Computed values

Ti2MoAl3 (space group Cmmm)
functional: N12
formation energy from the elements: -0.36 eV/atom